Within ωB97M(2) with measured sublimation enthalpies, the reaction Rh(acac)(CO)2(g) + 1/2 H2(g) → Rh(s) + CH3CCH(g) + CH2CO(g) + 2 CO(g) + H2O(g) (acac: acetylacetonate) (remark: the same calculation in ωB97M-V missed its lab check) is found to have a reaction enthalpy at 298 K of 3.55 eV.